Calculated properties

With r2SCAN + one-dimensional multiphonon theory with HSE06 coupling, we obtain for the point defect Mo_Zr in monoclinic zirconium dioxide [P2_1/c] (total magnetic moment 1 μB for q = +1 and 2 μB for q = 0) (remark: the host also self-traps holes; from an extrapolated curve; such values missed their lab check badly, and real capture can be far faster) a direct MPE hole capture cross section at 300 K (initial charge 0) of 4.5e-19 cm².

With DD-r2SCAN + one-dimensional multiphonon theory with HSE06 coupling, we obtain for the point defect Mn_Hf in HZO [Pc] (total magnetic moment 2 μB for q = +1 and 3 μB for q = 0) (remark: the spin is unsure; may be a broken-symmetry spin state; the host also self-traps holes; from an extrapolated curve; such values missed their lab check badly, and real capture can be far faster) a direct MPE hole capture cross section at 300 K (initial charge 0) of 1.2e-14 cm².

With HSE06 + one-dimensional multiphonon theory, we obtain for the point defect Cl_C in 4H-silicon carbide (at the h site of C, total magnetic moment 0 μ_B for q = +1 and 1 μ_B for q = 0) (remark: the spin is unsure; a lower electronic state was found; the carrier changes its orbital on the way; from an extrapolated curve; near or past the s-wave limit, so it only shows fast capture; such values missed their lab check badly, and real capture can be far faster) a direct multiphonon electron capture cross-section at 300 K, charge state +1 of 2.6e-13 cm², a direct multiphonon electron capture cross-section at 150 K, charge state +1 of 5.4e-13 cm², a direct multiphonon electron capture cross-section at 450 K, charge state +1 of 1.6e-13 cm², an electron trapping coefficient at 300 K via direct multiphonon emission, trap charge state +1 prior to capture of 5e-06 cm³/s and an activation energy of the electron capture cross-section near 300 K, charge state +1 of -0.03 eV.

With HSE06 + one-dimensional multiphonon theory, we obtain for the (Sn_Ga–Va_Ga) defect complex in gallium nitride (total magnetic moment 1 μB for q = -1 and 0 μB for q = -2) (remark: the carrier changes its orbital on the way; such values missed their lab check badly, and real capture can be far faster) a direct multiphonon electron capture cross-section at 300 K, charge state -1 of 1.7e-20 cm², a direct multiphonon electron capture cross-section at 150 K, charge state -1 of 2.5e-21 cm², a direct multiphonon electron capture cross-section at 450 K, charge state -1 of 5.5e-20 cm², an electron trapping coefficient at 300 K via direct multiphonon emission, trap charge state -1 prior to capture of 4.4e-13 cm³/s and an activation energy of the electron capture cross-section near 300 K, charge state -1 of 0.08 eV.

With DD-r2SCAN + one-dimensional multiphonon theory with HSE06 coupling, we obtain for the point defect As_Si in β-silicon nitride (net magnetization 1 μB (q = 0), 0 μB (q = -1), metastable geometry for q = -1) (remark: one charge is never the lowest (negative U); one vibration describes it poorly; depends on where the coupling is taken; such values missed their lab check badly, and real capture can be far faster) a direct multiphonon electron capture cross-section at 300 K, charge state 0 of 4.8e-19 cm².

Calculations on the (Si_Ga–Va_O) defect complex in IGZO [P2/m] (cations ordered, O site, first shell of 1 Ga + 3 In with mean distance 2.15 Å, m_tot = 1 μB at q = +2 and 0 μB at q = +1, metastable (not lowest-energy) state at q = +1) with HSE06 + one-dimensional multiphonon theory (remark: one charge is never the lowest (negative U); the pair isn't bound at some charges; from an extrapolated curve; near or past the s-wave limit, so it only shows fast capture; such values missed their lab check badly, and real capture can be far faster) yield a direct multiphonon electron capture cross-section at 300 K, charge state +2 of 1.9e-12 cm², a direct multiphonon electron capture cross-section at 150 K, charge state +2 of 2.7e-12 cm², a direct multiphonon electron capture cross-section at 450 K, charge state +2 of 1.5e-12 cm², an electron trapping coefficient at 300 K via direct multiphonon emission, trap charge state +2 prior to capture of 4.4e-05 cm³/s and an activation energy of the electron capture cross-section near 300 K, charge state +2 of -0.01 eV.

With DD-r2SCAN + one-dimensional multiphonon theory with HSE06 coupling, we obtain for a vacancy of Hf in monoclinic HfO2 [P21/c] (net spin 0 μB at charge -2 and 1 μB at charge -3, in a metastable form at charge -3) (remark: one charge is never the lowest (negative U); a lower electronic state was found; the carrier changes its orbital on the way; one vibration describes it poorly; from an extrapolated curve; such values missed their lab check badly, and real capture can be far faster) a direct multiphonon electron capture cross-section at 300 K, charge state -2 of 6.8e-20 cm².

With HISS + one-dimensional multiphonon theory with HSE06 coupling, we obtain for Cr on Al's site in α-Al2O3 [R-3c] (net spin 4 μB at charge -1 and 5 μB at charge -2) (remark: other routes probably dominate; such values missed their lab check badly, and real capture can be far faster) a direct multiphonon electron capture cross-section at 300 K, charge state -1 of 3.7e-21 cm².

With r2SCAN + one-dimensional multiphonon theory with HSE06 coupling, we obtain for Fe on In's site in bixbyite In2O3 [Ia-3] (on the In site with 6 O neighbours at a mean 2.18 Å, net spin 3 μB at charge +2 and 4 μB at charge +1, in a metastable form at charge +1) (remark: a lower electronic state was found; the host also self-traps holes; the repulsion is overstated; such values missed their lab check badly, and real capture can be far faster) a direct MPE hole capture cross section at 300 K (initial charge +1) of 2.6e-21 cm².

Calculations on the point defect As_O in monoclinic gallium(III) oxide (3-coordinate O site, mean O–Ga bond length 1.91 Å, spin-only moments 1 μB (charge +2) and 0 μB (charge +1), charge +1 in a higher-lying local minimum) with r2SCAN + one-dimensional multiphonon theory with HSE06 coupling (remark: one charge is never the lowest (negative U); other routes probably dominate; depends on where the coupling is taken; such values missed their lab check badly, and real capture can be far faster) yield a direct multiphonon electron capture cross-section at 300 K, charge state +2 of 1.3e-15 cm².

With HSE06 + one-dimensional multiphonon theory, we obtain for Sb on Si's site next to interstitial Cl in diamond cubic Si [Fd-3m] (net spin 0 μB at charge +2 and 1 μB at charge +1) (remark: one charge is never the lowest (negative U); the pair isn't bound at some charges; from an extrapolated curve; such values missed their lab check badly, and real capture can be far faster) a direct MPE hole capture cross section at 300 K (initial charge +1) of 2.1e-18 cm², a direct MPE hole capture cross section at 150 K (initial charge +1) of 1e-19 cm², a direct MPE hole capture cross section at 450 K (initial charge +1) of 7.8e-18 cm², a hole capture coefficient Cp at 300 K by direct multiphonon capture, initial charge state +1 of 3.3e-11 cm³/s and a thermal activation energy of σp near 300 K, hole capture by the defect in charge state +1 of 0.10 eV.

Calculations on the point defect Os_Si in low quartz (silica) (total magnetic moment 1 μB for q = +1 and 0 μB for q = 0) with HSE06 + one-dimensional multiphonon theory (remark: the spin is unsure; from an extrapolated curve; such values missed their lab check badly, and real capture can be far faster) yield a direct MPE hole capture cross section at 300 K (initial charge 0) of 4.3e-23 cm², a direct MPE hole capture cross section at 150 K (initial charge 0) of 1.3e-23 cm², a direct MPE hole capture cross section at 450 K (initial charge 0) of 1.9e-22 cm², a hole capture coefficient Cp at 300 K by direct multiphonon capture, initial charge state 0 of 2.5e-16 cm³/s and a thermal activation energy of σp near 300 K, hole capture by the defect in charge state 0 of 0.07 eV.